| crystal | case | functional | remark | +2/+1 trap level above the valence band edge of amorphous La2O3 [eV] | +1/0 trap level above the valence band edge of amorphous La2O3 [eV] |
|---|---|---|---|---|---|
| O_i near the a-La2O3/a-SiO2 interface | inside the amorphous La2O3 film, 3.2 Å off interface 1, +2 state bonded to 4 lanthanum and 1 oxygen, -2 state bonded to 4 lanthanum | HISS | one site in one model; a metastable level in HSE06; includes a wider rearrangement of the stack; the defect moves or rebonds away from this site; not converged with the cell's size; the same calculation in HSE06 missed its lab check | 2.64 | 1.48 |